First-principles data

PBEsol on rescaled r2SCAN geometries run on Ti (P6_3/mmc), substrate-free layer, 0.51 nm thick, parallel to the (10-10) plane, 4 atomic layers, Ti termination top and bottom, bulk-truncated d_12 = 0.85 Å (remark: not checked against measurements) finished: per-atom excess energy E_exc vs. bulk (0 K) = 0.929 eV per atom, surface excess energy based on nominal area at 0 K = 2.24 J m-2
RPBE on rescaled r2SCAN geometries run on Al3Zr (I4/mmm), free-standing 2 nm thick (101) film, D023 structure, 41 atomic layers, both faces Al-terminated and cut 0.49 Å above the next Al layer (remark: not checked against measurements) finished: E − E_bulk per atom (0 K, μ of excess atoms set to that of metallic Al) = 0.181 eV per atom, E_excess/A_nominal at 0 K (surplus atoms vs. metallic Al) = 1.64 J m-2
DFT (r2SCAN) run on Pd2Al3 (P-3m1), free-standing 1.05 nm thick (11-20) film, 5 atomic layers (remark: not checked against measurements) finished: per-atom excess energy E_exc vs. bulk (0 K) = 0.281 eV per atom, surface excess energy based on nominal area at 0 K = 1.49 J m-2
DFT (r2SCAN) run on PtAl (P213), free-standing 3.9 nm thick (100) film, 32 atomic layers, both faces Al/Pt-terminated and cut 0.92 Å above the next Al/Pt layer (remark: not checked against measurements) finished: per-atom excess energy E_exc vs. bulk (0 K) = 0.071 eV per atom, surface excess energy based on nominal area at 0 K = 1.53 J m-2